Simulation summary

BaCuGaF6 [C2] | r2SCAN | hole effective mass along b: 9.2 m_0 | m* of holes at 2° from the a-axis: 13 m_0
Se4SrTl2Zr [P2/m, No. 10] | r²SCAN+rVV10 | valence-band hole effective mass at an angle of 7° to c: 0.15 m_0 | hole effective mass along b: 0.42 m_0 | hole eff. mass (7° from bc-plane normal): 0.45 m_0
C13H12ClNO [P2_1, No. 4] | r²SCAN+rVV10 | m* of holes at 5° from the a-axis: 6.7 m_0 | hole effective mass along b: 17 m_0 | mh at 5° to the (001) plane normal: 23 m_0
S4Sc2Zn [Pnma, No. 62] | r2SCAN | effective mass of holes in the a direction: 0.48 m_0 | hole effective mass along b: 0.60 m_0 | c-axis hole mass mh,c: 1.0 m_0
Cl7K3Re [Cm, No. 8] | r²SCAN+rVV10 | hole effective mass along b: 16 m_0 | hole eff. mass (5° from bc-plane normal): 35 m_0
BiC2FrO6 [C2/c, No. 15] | r2SCAN | valence-band hole effective mass at an angle of 5° to c: 7.0 m_0 | hole eff. mass (5° from bc-plane normal): 11 m_0 | hole effective mass along b: 36 m_0
C24H24B2O6 [P-1, No. 2] | r²SCAN+rVV10 | hole effective mass along b: 1.8 m_0
Cl6YYb [C2, No. 5] | r²SCAN+rVV10 | hole effective mass along b: 6.0 m_0 | m* of holes at 7° from the a-axis: 7.2 m_0 | mh at 7° to the (001) plane normal: 25 m_0
Cs2MnF4 [I4/mmm] | r²SCAN+U | hole effective mass mh* in the (001) plane: 27 m_0
H6O6Sr2Zn [P2_1/c, No. 14] | r2SCAN | c-axis hole mass mh,c: 3.5 m_0 | hole effective mass along b: 4.9 m_0 | hole effective mass along a*: 14 m_0
Cs5As2Cl2 [Cmce] | r²SCAN+rVV10 | c-axis hole mass mh,c: 21 m_0 | hole effective mass along b: 22 m_0
CuFe(PO4)2 [R3] | r²SCAN+U | hole effective mass mh* in the (001) plane: 2.4 m_0 | c-axis hole mass mh,c: 12 m_0
C11H19NO5 [P2_1, No. 4] | r²SCAN+rVV10 | m* of holes at 2° from the a-axis: 43 m_0
ErKO12P4 [P2_1, No. 4] | r2SCAN | hole effective mass along b: 2.7 m_0 | effective mass of holes at an angle of 19° to [10−1]: 6.4 m_0 | hole eff. mass (23° from bc-plane normal): 25 m_0
MgO6Ta2 [Pbcn, No. 60] | r2SCAN | c-axis hole mass mh,c: 3.4 m_0 | hole effective mass along b: 4.0 m_0 | effective mass of holes in the a direction: 8.6 m_0
BiSb3Te6 [R-3m, No. 166] | r²SCAN+rVV10 | hole effective mass mh* in the (001) plane: 0.11 m_0 | c-axis hole mass mh,c: 0.30 m_0
CsTeTl [C2/m, No. 12] | r²SCAN+rVV10 | hole effective mass along b: 1.1 m_0 | m* of holes at 7° from the a-axis: 2.1 m_0 | mh at 7° to the (001) plane normal: 11 m_0
C12H10O4S2 [P-1, No. 2] | r²SCAN+rVV10 | mh at 14° to the (001) plane normal: 4.2 m_0 | m* of holes at 5° from the a-axis: 6.3 m_0 | effective mass of holes at an angle of 22° to [1−10]: 48 m_0
CdMgO4Pd [Imma, No. 74] | r2SCAN | hole effective mass along b: 0.81 m_0 | c-axis hole mass mh,c: 9.1 m_0 | effective mass of holes in the a direction: 35 m_0
Li2BaPa2O7 [I4/mmm] | r2SCAN | hole effective mass mh* in the (001) plane: 2.0 m_0 | c-axis hole mass mh,c: 1.5 m_0
Br6LaRbZn [P-31c, No. 163] | r²SCAN+rVV10 | hole effective mass mh* in the (001) plane: 6.7 m_0 | c-axis hole mass mh,c: 22 m_0
CoMn2O6 [P-31m, No. 162] | r²SCAN+U+rVV10 | hole effective mass mh* in the (001) plane: 2.4 m_0 | c-axis hole mass mh,c: 2.6 m_0
TlTcF6 [R-3m] | r2SCAN | hole effective mass mh* in the (001) plane: 11 m_0 | c-axis hole mass mh,c: 16 m_0
H2RbSe2Tl [I4/m, No. 87] | r²SCAN+rVV10 | hole effective mass mh* in the (001) plane: 0.70 m_0 | c-axis hole mass mh,c: 0.96 m_0
CaFeLa2O6 [C2/m, No. 12] | r²SCAN+U | hole eff. mass (5° from bc-plane normal): 0.96 m_0 | valence-band hole effective mass at an angle of 5° to c: 9.7 m_0 | hole effective mass along b: 10 m_0
FrKAt2 [R-3m] | r²SCAN+rVV10 | hole effective mass mh* in the (001) plane: 2.3 m_0 | c-axis hole mass mh,c: 2.2 m_0
Na6O25Se2W6 [C2, No. 5] | r2SCAN | hole effective mass along b: 17 m_0
MgMnO3 [Pnma, No. 62] | r²SCAN+U | hole effective mass along b: 0.88 m_0 | c-axis hole mass mh,c: 4.3 m_0 | effective mass of holes in the a direction: 6.3 m_0
NaPbCuF6 [P312] | r2SCAN | hole effective mass mh* in the (001) plane: 2.7 m_0 | c-axis hole mass mh,c: 1.3 m_0
Cs3Rb3Te2Se4 [P-62m] | r²SCAN+rVV10 | hole effective mass mh* in the (001) plane: 39 m_0 | c-axis hole mass mh,c: 0.78 m_0
C11H16N3O8P [P-1, No. 2] | r²SCAN+rVV10 | hole eff. mass (4° from bc-plane normal): 11 m_0 | hole effective mass at 5° from the b axis: 26 m_0
CsBe2VF8 [R-3] | r²SCAN+U | hole effective mass mh* in the (001) plane: 24 m_0